First-principles data

When an O atom (bonded to 1 In, 1 Ga and 1 Zn; 3.98 Å from the defect) at interstitial H (charge +1; as a hydroxyl; nearest metals In at 2.7 Å, In at 2.7 Å, Ga at 2.9 Å, In at 3.6 Å and Ga at 4.0 Å) in low-density amorphous InGaZnO$_4$ (5.53 g/cm³) is calculated with DFT-r2SCAN (remark: such values missed their lab check; a learned potential made the glass), the ¹⁷O C_Q is 3.86 MHz and the EFG tensor asymmetry is 0.62.